Formula	Symmetry	System	Functional	Calculated band-gap energy [eV]
molybdenum(IV) telluride	-	2D form, +4.8% uniaxial strain along the shortest lattice vector, other dimensions fixed	DFT-PBE	0.84
orthorhombic caesium lead chloride	Pnma, orthorhombic	-	PBE0@PBE	4.99
W3MoGeSi7	Imm2	-	PBE+rVV10L	0.00
Ge2SbGaTe5	P3m1, trigonal	+1.5% (0001) biaxial strain	MS2	0.00